Calculated properties

Crystal  System  Method  Remark  Thermochemical threshold energy at 0 K [eV]
gas-phase ion-pair formation e⁻ + HfCp(NMe2)3 → Hf(NMe2)3⁺ + Cp⁻ + e⁻  -  B2GP-PLYP-D3(BJ)//ωB97X-D3(BJ)  not checked against measurements  7.85
gas-phase ion-pair formation e⁻ + CH2(SiMe3)2 → (CH3)3SiCHSi(CH3)3⁺ (rearranged) + H⁻ + e⁻  parent molecule: bis(trimethylsilyl)methane  r2SCAN-D4//ωB97X-D3(BJ)  not checked against measurements  9.44
gas-phase dissociative ionization e⁻ + NMe3 → NMe2 + CH3⁺ + 2 e⁻  parent molecule: trimethylamine  B2GP-PLYP-D3(BJ)//ωB97X-D3(BJ)  this method's mean absolute error is over its lab check's limit  12.98
the gas-phase dissociative electron attachment e⁻ + ZnCl(OEt) → Zn(OEt) + Cl⁻  -  PBE0-D3(BJ)//ωB97X-D3(BJ)  not checked against measurements  0.90
gas-phase dissociative ionization e⁻ + GaMe3(AsH3) → GaMe2(AsH3)⁺ + CH3 + 2 e⁻  -  ωB97M-V//ωB97X-D3(BJ)  not checked against measurements  8.51
gas-phase DEA channel AsH2(NCO) + e⁻ → AsH2 + NCO⁻  -  r2SCAN-D4//ωB97X-D3(BJ)  not checked against measurements  -0.31
gas-phase dissociative ionization e⁻ + Ca(allyl)2 → Ca(allyl) + allyl⁺ + 2 e⁻  -  ωB97M-V//ωB97X-D3(BJ)  not checked against measurements  10.64
gas-phase dissociative ionization e⁻ + GaMe3(NCMe) → GaMe2(NCMe) + CH3⁺ + 2 e⁻  NCMe: acetonitrile  r2SCAN-D4//ωB97X-D3(BJ)  not checked against measurements  13.16
the gas-phase dissociative ionization e⁻ + CdCl → Cd + Cl⁺ + 2 e⁻  -  CCSD(T)//ωB97X-D3(BJ)  not checked against measurements  14.70
gas-phase dissociative ionization e⁻ + PH2(NHtBu) → PH2 + NHtBu⁺ (rearranged) + 2 e⁻  -  ωB97M-V//ωB97X-D3(BJ)  not checked against measurements  8.01
gas-phase dissociative ionization e⁻ + MoCp2(OH)2 → MoCp2(OH) + OH⁺ + 2 e⁻  -  ωB97M-V//ωB97X-D3(BJ)  not checked against measurements  15.84
the gas-phase dissociative electron attachment e⁻ + SbF4 → SbF3⁻ + F  -  ωB97M-V//ωB97X-D3(BJ)  not checked against measurements  0.61